Computed values

Q: What does GGA-PBEsol give for Ta2Se5 [Pmm2] (remark: doubtful: it includes the strain energy of another functional's geometry)?
A: The enthalpy of formation is -0.31 eV atom⁻¹.